BiVO4 (Cmmm)
functional: PET-MAD-S 1.6 (machine-learned potential)
minimum optical phonon frequency ω_min at the Γ point (imaginary modes negative): -434.2 1/cm